Relaxed structures from a DFT study of B on Si's site at the C core of the 90° Shockley partial in SiC (F-43m)

They can include metastable forms and reference structures, such as a clean host or a free molecule. Learned potentials proposed many of the starting structures, and made any amorphous part.

The defect in the dipole's cell (BC288Si287, charge +1), relaxed in r2SCAN:
576
Lattice="15.0888 -15.1411 0.0158 16.9147 15.1411 -0.0209 0 0 12.3218" pbc="T T T"
C 12.052 -10.424 0.01
Si 13.832 -9.783 0.009
C 8.443 -7.886 0.017
C 13.823 -7.886 0.006
Si 15.608 -7.255 0.006
C 15.646 -5.363 0.005
C 20.935 -5.378 0.007
Si 22.713 -4.777 0.025
Si 6.6 -4.706 0.011
Si 17.436 -4.733 0.003
C 22.778 -2.898 0.028
C 6.526 -2.807 0.006
C 12.189 -2.824 0.002
C 17.54 -2.844 0
Si 2.873 -2.203 0.009
Si 14.033 -2.201 0.003
C 2.63 -0.311 0.023
C 14.282 -0.314 0.004
Si 6.042 0.373 0.026
C 27.264 2.133 0.014
C 16.273 2.213 -0.003
Si 18.081 2.845 -0.006
Si 29.036 2.814 -0.005
Si 12.825 2.906 -0.001
C 18.151 4.735 0
C 23.548 4.679 0.028
C 12.863 4.766 0.005
Si 25.352 5.321 0.005
Si 14.629 5.386 0.002
Si 19.95 5.353 0.004
C 9.342 7.246 -0.002
C 14.633 7.26 0.006
C 19.966 7.253 0.002
Si 11.107 7.866 0.021
Si 16.398 7.892 -0.001
Si 21.755 7.881 0.006
C 11.082 9.717 0.048
C 16.362 9.777 -0.004
C 21.731 9.788 -0.004
Si 12.813 10.402 0.025
Si 18.123 10.408 -0.008
C 18.031 12.3 -0.015
Si 14.421 12.901 0.007
C 27.782 -2.879 0.104
Si 10.93 0.506 0.113
Si 23.547 2.749 0.066
Si 24.573 -2.33 0.193
C 25.085 -0.516 0.616
Si 8.789 0.517 1.192
C 26.617 -0.626 1.323
C 13.055 -12.94 1.545
Si 14.811 -12.297 1.549
C 14.739 -10.408 1.548
C 20.033 -10.364 1.532
Si 16.503 -9.769 1.547
C 11.13 -7.891 1.547
C 16.493 -7.884 1.545
C 21.783 -7.874 1.539
Si 12.929 -7.259 1.548
Si 18.264 -7.247 1.544
C 12.966 -5.354 1.548
C 18.296 -5.367 1.543
C 7.55 -5.302 1.547
Si 9.366 -4.673 1.512
Si 14.774 -4.732 1.546
Si 20.075 -4.749 1.545
C 20.159 -2.867 1.539
C 14.878 -2.837 1.547
C 9.405 -2.735 1.457
Si 21.943 -2.271 1.549
Si 11.327 -2.163 1.528
Si 16.701 -2.205 1.539
C 22.179 -0.381 1.486
C 16.932 -0.317 1.525
Si 18.765 0.312 1.497
Si 30.168 0.306 1.509
C 3.262 2.231 1.533
C 13.64 2.224 1.54
C 18.957 2.2 1.528
C 8.446 2.32 1.471
Si 20.797 2.803 1.533
Si 4.979 2.913 1.514
Si 15.426 2.857 1.539
Si 10.202 2.956 1.53
C 15.492 4.74 1.542
C 20.845 4.709 1.542
C 26.244 4.66 1.539
C 10.218 4.797 1.539
Si 6.699 5.414 1.51
Si 11.99 5.391 1.545
Si 17.274 5.371 1.54
C 22.667 7.249 1.549
C 17.289 7.261 1.54
Si 13.745 7.887 1.547
Si 19.069 7.889 1.54
C 13.711 9.755 1.548
C 19.04 9.787 1.535
Si 15.455 10.4 1.535
Si 20.818 10.423 1.535
C 15.369 12.281 1.522
Si 17.1 12.926 1.521
C 16.898 14.82 1.515
Si 11.128 -9.813 1.552
Si 23.557 -7.275 1.55
Si 7.544 -7.241 1.559
C 23.561 -5.429 1.559
Si 25.32 -4.793 1.625
C 3.825 -2.816 1.554
B 26.939 -2.337 1.551
Si 5.606 -2.158 1.567
C 5.335 -0.265 1.609
C 11.721 -0.295 1.586
Si 3.468 0.348 1.56
Si 13.494 0.34 1.554
Si 26.269 2.712 1.553
Si 22.655 5.322 1.567
C 11.988 7.246 1.556
C 25.386 -2.954 1.714
C 24.384 2.103 1.655
Si 23.94 0.22 1.865
C 9.086 -0.278 2.925
Si 27.39 0.208 2.933
C 27.783 -2.86 2.999
Si 29.504 -2.229 3.043
Si 8.59 -2.12 3.031
C 29.285 -0.338 3.009
Si 21.35 0.267 3.015
Si 7.579 2.96 3.02
C 7.58 4.804 3.046
C 15.717 -12.927 3.088
Si 17.46 -12.28 3.09
C 12.049 -10.43 3.088
C 17.396 -10.4 3.086
Si 13.83 -9.787 3.087
Si 19.148 -9.754 3.081
C 8.442 -7.889 3.096
C 13.823 -7.889 3.086
C 19.136 -7.885 3.083
Si 15.608 -7.257 3.085
Si 20.901 -7.265 3.08
Si 10.236 -7.24 3.085
C 15.647 -5.366 3.084
C 20.912 -5.411 3.084
C 10.256 -5.306 3.073
Si 22.684 -4.836 3.088
Si 6.651 -4.652 3.093
Si 12.081 -4.71 3.086
Si 17.436 -4.734 3.083
C 22.704 -3.014 3.079
C 12.16 -2.805 3.094
C 17.538 -2.846 3.08
C 6.646 -2.674 3.091
Si 2.863 -2.205 3.087
Si 14.024 -2.195 3.089
Si 19.336 -2.222 3.075
C 2.632 -0.31 3.087
C 14.282 -0.308 3.105
C 19.548 -0.334 3.055
Si 0.817 0.324 3.07
Si 16.104 0.328 3.081
Si 10.866 0.36 3.1
C 27.24 2.138 3.058
C 11.013 2.242 3.063
C 16.279 2.214 3.077
C 21.657 2.156 3.096
C 5.826 2.346 3.066
Si 18.087 2.843 3.072
Si 29.024 2.804 3.058
Si 12.792 2.865 3.077
C 12.845 4.739 3.083
C 18.157 4.736 3.078
C 23.545 4.678 3.128
Si 25.352 5.318 3.086
Si 9.344 5.411 3.074
Si 14.619 5.372 3.081
Si 19.956 5.356 3.082
C 14.627 7.25 3.084
C 9.34 7.257 3.083
C 19.976 7.264 3.08
Si 11.11 7.861 3.1
Si 16.394 7.887 3.08
Si 21.77 7.898 3.085
C 11.092 9.702 3.129
C 16.359 9.772 3.075
C 21.762 9.827 3.075
Si 12.813 10.408 3.072
Si 18.12 10.405 3.072
C 18.025 12.296 3.062
Si 24.404 -2.346 3.235
Si 5.99 0.505 3.188
Si 23.535 2.749 3.184
C 23.853 -0.514 3.726
Si 8.123 0.522 4.279
C 22.313 -0.501 4.402
C 26.737 -0.383 4.547
C 13.038 -12.942 4.621
Si 14.803 -12.301 4.625
C 14.735 -10.411 4.628
C 20.031 -10.363 4.629
Si 11.148 -9.789 4.628
Si 16.501 -9.772 4.626
C 11.14 -7.877 4.623
C 16.49 -7.886 4.626
C 21.78 -7.877 4.622
Si 12.935 -7.253 4.625
Si 18.261 -7.251 4.622
Si 23.55 -7.275 4.637
Si 7.543 -7.243 4.637
C 12.971 -5.352 4.622
C 18.292 -5.374 4.623
C 23.547 -5.426 4.645
C 7.549 -5.306 4.633
Si 20.069 -4.763 4.621
Si 9.364 -4.675 4.626
Si 14.777 -4.731 4.623
C 20.148 -2.891 4.617
C 3.81 -2.83 4.622
C 14.883 -2.84 4.623
C 9.4 -2.737 4.625
Si 21.929 -2.329 4.602
Si 26.963 -2.277 4.584
Si 5.581 -2.162 4.627
Si 16.701 -2.205 4.62
C 16.93 -0.317 4.619
Si 3.419 0.345 4.637
Si 13.444 0.346 4.644
Si 18.744 0.316 4.6
Si 30.145 0.304 4.564
C 3.257 2.231 4.619
C 13.631 2.224 4.62
C 18.945 2.205 4.616
C 8.436 2.322 4.557
Si 20.777 2.817 4.62
Si 26.342 2.792 4.63
Si 4.977 2.917 4.622
Si 10.196 2.916 4.598
Si 15.424 2.854 4.617
C 15.49 4.738 4.621
C 20.838 4.719 4.627
C 26.28 4.703 4.62
C 10.214 4.772 4.61
Si 22.648 5.334 4.648
Si 6.698 5.41 4.597
Si 11.985 5.381 4.625
Si 17.274 5.369 4.619
C 11.986 7.24 4.637
C 17.288 7.258 4.619
C 22.664 7.256 4.63
Si 13.743 7.885 4.62
Si 19.068 7.885 4.619
C 13.707 9.758 4.615
C 19.037 9.781 4.613
Si 15.452 10.403 4.61
Si 20.814 10.415 4.613
C 15.352 12.289 4.587
Si 17.094 12.928 4.593
C 16.892 14.823 4.582
Si 25.306 -4.819 4.679
C 25.28 -2.973 4.739
Si 11.295 -2.163 4.651
C 5.195 -0.287 4.675
C 11.572 -0.273 4.691
C 24.557 2.138 4.741
Si 24.995 0.253 4.949
C 7.823 -0.289 5.994
Si 21.52 0.257 6.045
Si 8.322 -2.155 6.104
Si 19.347 -2.221 6.149
C 19.633 -0.338 6.101
C 29.365 -0.341 6.124
Si 27.566 0.255 6.076
C 21.689 2.156 6.137
C 5.873 2.258 6.146
Si 7.583 2.945 6.108
C 7.578 4.792 6.131
Si 9.345 5.396 6.149
C 18.026 12.3 6.141
Si 14.464 12.905 6.135
C 15.711 -12.927 6.168
Si 17.455 -12.28 6.171
C 12.055 -10.417 6.171
C 17.396 -10.397 6.167
Si 13.834 -9.78 6.169
Si 19.146 -9.738 6.163
C 8.443 -7.887 6.177
C 13.824 -7.883 6.167
C 19.139 -7.869 6.164
Si 15.608 -7.254 6.166
Si 10.241 -7.249 6.165
Si 20.909 -7.249 6.163
C 15.646 -5.362 6.166
C 20.93 -5.38 6.167
C 10.271 -5.33 6.153
Si 22.706 -4.782 6.182
Si 6.6 -4.707 6.172
Si 12.09 -4.721 6.163
Si 17.437 -4.733 6.163
C 22.758 -2.9 6.183
C 27.841 -2.913 6.154
C 6.526 -2.807 6.167
C 12.19 -2.824 6.163
C 17.542 -2.844 6.159
Si 2.871 -2.203 6.168
Si 14.034 -2.201 6.164
C 2.629 -0.311 6.183
C 14.283 -0.314 6.165
Si 0.806 0.323 6.157
Si 16.093 0.327 6.153
Si 6.042 0.372 6.186
C 16.273 2.214 6.159
C 27.269 2.153 6.165
C 11.062 2.343 6.154
Si 18.081 2.845 6.155
Si 23.547 2.751 6.225
Si 29.042 2.825 6.152
Si 12.825 2.906 6.159
C 18.151 4.735 6.161
C 23.549 4.68 6.189
C 12.863 4.766 6.165
Si 25.353 5.321 6.164
Si 14.628 5.387 6.161
Si 19.95 5.353 6.165
C 9.34 7.244 6.159
C 14.631 7.263 6.163
C 19.965 7.253 6.163
Si 11.105 7.86 6.179
Si 16.397 7.893 6.159
Si 21.755 7.881 6.167
C 11.081 9.717 6.207
C 16.359 9.779 6.154
C 21.731 9.788 6.157
Si 12.826 10.364 6.159
Si 18.122 10.408 6.152
Si 24.532 -2.324 6.325
Si 10.93 0.506 6.275
C 25.06 -0.5 6.766
Si 8.789 0.516 7.352
C 26.594 -0.494 7.477
C 9.405 -2.735 7.618
C 22.173 -0.382 7.649
C 8.446 2.319 7.632
C 13.054 -12.937 7.706
Si 14.811 -12.296 7.71
C 14.739 -10.407 7.709
C 20.031 -10.366 7.693
Si 11.13 -9.81 7.713
Si 16.504 -9.769 7.708
C 11.131 -7.889 7.708
C 16.492 -7.884 7.706
C 21.777 -7.881 7.7
Si 12.93 -7.257 7.709
Si 23.548 -7.287 7.711
Si 7.545 -7.242 7.72
Si 18.263 -7.248 7.705
C 12.967 -5.353 7.709
C 18.294 -5.368 7.704
C 23.544 -5.444 7.72
C 7.55 -5.303 7.708
Si 20.072 -4.751 7.706
Si 9.366 -4.673 7.673
Si 14.774 -4.731 7.707
C 20.153 -2.868 7.7
C 3.822 -2.816 7.715
C 14.879 -2.837 7.708
Si 21.932 -2.272 7.713
Si 26.967 -2.33 7.714
Si 5.605 -2.158 7.727
Si 11.327 -2.163 7.688
Si 16.702 -2.205 7.699
C 11.722 -0.295 7.747
C 16.932 -0.317 7.686
Si 3.467 0.347 7.721
Si 13.494 0.34 7.715
Si 18.765 0.311 7.658
Si 30.17 0.31 7.669
C 3.261 2.229 7.694
C 13.64 2.224 7.701
C 18.958 2.2 7.688
Si 26.271 2.72 7.713
Si 20.797 2.802 7.694
Si 4.978 2.912 7.675
Si 15.426 2.858 7.7
Si 10.202 2.955 7.69
C 15.491 4.743 7.702
C 20.845 4.708 7.703
C 26.245 4.662 7.7
C 10.217 4.796 7.7
Si 22.655 5.322 7.728
Si 6.696 5.409 7.671
Si 11.99 5.389 7.706
Si 17.274 5.372 7.701
C 11.987 7.245 7.717
C 22.667 7.249 7.71
C 17.287 7.262 7.701
Si 13.746 7.882 7.707
Si 19.068 7.89 7.701
C 13.71 9.755 7.708
C 19.038 9.788 7.696
Si 15.458 10.398 7.696
Si 20.816 10.424 7.696
C 15.368 12.283 7.683
Si 17.104 12.927 7.683
C 16.897 14.82 7.675
Si 25.295 -4.834 7.785
C 5.334 -0.265 7.769
C 24.385 2.106 7.817
C 25.265 -2.994 7.874
Si 23.925 0.228 8.032
C 9.085 -0.278 9.085
Si 27.4 0.257 9.128
C 15.716 -12.927 9.249
C 12.051 -10.425 9.249
C 17.395 -10.401 9.247
Si 13.832 -9.784 9.248
Si 19.147 -9.755 9.242
C 13.824 -7.888 9.247
C 19.133 -7.887 9.244
Si 15.608 -7.256 9.246
Si 20.897 -7.268 9.242
Si 10.236 -7.24 9.246
C 15.647 -5.365 9.245
C 20.906 -5.415 9.246
C 10.256 -5.306 9.234
Si 12.081 -4.71 9.248
Si 17.436 -4.734 9.244
C 22.681 -3.018 9.25
C 17.538 -2.847 9.242
Si 2.861 -2.205 9.25
Si 14.024 -2.195 9.25
Si 19.334 -2.223 9.239
Si 8.59 -2.12 9.192
C 2.631 -0.31 9.248
C 19.545 -0.335 9.217
C 29.283 -0.338 9.171
Si 0.817 0.324 9.232
Si 16.104 0.328 9.242
Si 21.345 0.266 9.18
C 11.013 2.242 9.224
C 16.279 2.214 9.237
C 27.245 2.159 9.226
C 5.826 2.345 9.227
Si 18.087 2.843 9.233
Si 29.03 2.814 9.222
Si 12.792 2.865 9.238
Si 7.579 2.959 9.181
C 12.844 4.739 9.245
C 18.156 4.736 9.238
C 7.579 4.803 9.207
Si 25.353 5.317 9.249
Si 9.344 5.408 9.236
Si 14.618 5.373 9.244
Si 19.956 5.356 9.242
C 9.338 7.254 9.243
C 14.625 7.252 9.248
C 19.975 7.264 9.24
Si 16.393 7.888 9.242
Si 21.77 7.898 9.246
C 16.356 9.774 9.239
C 21.762 9.826 9.236
Si 18.118 10.405 9.235
C 18.021 12.297 9.227
Si 14.459 12.914 9.222
Si 17.459 -12.281 9.251
C 8.443 -7.889 9.258
Si 22.675 -4.842 9.254
Si 6.65 -4.652 9.254
C 27.845 -2.9 9.274
C 12.16 -2.805 9.255
C 6.646 -2.675 9.252
C 14.282 -0.308 9.266
Si 10.866 0.36 9.261
Si 5.99 0.505 9.349
C 21.657 2.155 9.257
Si 23.536 2.75 9.349
C 23.546 4.677 9.29
Si 11.109 7.855 9.263
C 11.091 9.701 9.29
Si 12.826 10.366 9.26
Si 24.366 -2.348 9.431
C 23.849 -0.512 9.894
Si 8.124 0.522 10.44
C 22.308 -0.501 10.566
C 26.738 -0.387 10.708
Si 30.144 0.304 10.734
C 8.436 2.322 10.718
C 16.891 14.823 10.743
C 13.038 -12.942 10.783
Si 14.803 -12.301 10.788
C 14.734 -10.411 10.789
C 20.031 -10.364 10.79
Si 11.148 -9.79 10.791
Si 16.501 -9.772 10.788
C 11.14 -7.877 10.785
C 16.49 -7.887 10.787
C 21.78 -7.878 10.783
Si 12.934 -7.253 10.786
Si 18.26 -7.252 10.784
Si 23.55 -7.276 10.8
Si 7.543 -7.243 10.798
C 12.971 -5.353 10.783
C 18.291 -5.374 10.785
C 23.547 -5.427 10.805
C 7.549 -5.306 10.794
Si 20.068 -4.763 10.786
Si 25.306 -4.821 10.848
Si 9.364 -4.675 10.787
Si 14.776 -4.732 10.785
C 20.145 -2.891 10.784
C 3.81 -2.83 10.784
C 14.882 -2.84 10.784
C 9.4 -2.737 10.786
Si 21.924 -2.329 10.779
Si 26.964 -2.279 10.836
Si 5.581 -2.162 10.788
Si 11.295 -2.163 10.812
Si 16.701 -2.205 10.782
C 5.196 -0.287 10.836
C 16.93 -0.317 10.78
Si 3.419 0.346 10.798
Si 13.444 0.346 10.805
Si 18.743 0.316 10.763
C 3.257 2.231 10.779
C 13.631 2.224 10.781
C 18.945 2.205 10.777
Si 20.777 2.817 10.781
Si 26.34 2.79 10.804
Si 4.977 2.916 10.783
Si 10.196 2.916 10.759
Si 15.424 2.854 10.778
C 15.49 4.738 10.782
C 20.838 4.719 10.787
C 26.28 4.702 10.784
C 10.214 4.772 10.771
Si 22.648 5.334 10.81
Si 6.698 5.41 10.758
Si 11.985 5.381 10.787
Si 17.274 5.369 10.78
C 11.986 7.24 10.8
C 17.288 7.258 10.78
C 22.664 7.256 10.791
Si 13.743 7.884 10.793
Si 19.068 7.885 10.78
C 13.707 9.757 10.799
C 19.037 9.781 10.774
Si 15.452 10.403 10.78
Si 20.814 10.415 10.774
C 15.352 12.29 10.775
Si 17.094 12.928 10.768
C 25.279 -2.976 10.899
C 11.572 -0.273 10.852
C 24.557 2.134 10.904
Si 24.999 0.243 11.128
C 7.824 -0.289 12.155
Si 21.52 0.258 12.208
C 15.711 -12.927 12.329
Si 17.455 -12.28 12.332
C 17.396 -10.396 12.328
Si 19.147 -9.737 12.324
C 19.141 -7.868 12.325
Si 10.24 -7.249 12.327
Si 20.911 -7.247 12.324
C 10.271 -5.331 12.314
Si 12.09 -4.721 12.324
Si 8.322 -2.155 12.265
Si 19.345 -2.22 12.314
C 19.632 -0.337 12.263
C 29.366 -0.342 12.288
Si 27.556 0.215 12.27
Si 0.806 0.324 12.319
Si 16.093 0.327 12.314
C 21.688 2.157 12.298
C 5.873 2.258 12.308
C 11.061 2.343 12.315
Si 7.583 2.946 12.269
C 7.579 4.793 12.292
Si 9.345 5.398 12.311
